Calculated properties

Sc2SbTe [Pmma], spin-orbit: if heavy
functional: Ziman's formula (on r2SCAN's electron-phonon coupling, with PBEsol's spin-orbit correction)
d ln ρ_e-ph/dT at T = 300 K (r2SCAN, SOC-corrected where applicable): 0.371 % per K

Ni2RhIr2 [Immm, No. 71]
functional: r²SCAN
bulk elastic modulus: 268 GPa

Ba12Hf6Zr5TiO36 [Pmmm, No. 47]
functional: PBEsol
ρ: 7.35 g/cm³
formation energy with respect to competing phases: 2 meV atom⁻¹

Hf2CO [P4/mmm, No. 123]
functional: r²SCAN
formation energy from the elements: -1.80 eV/atom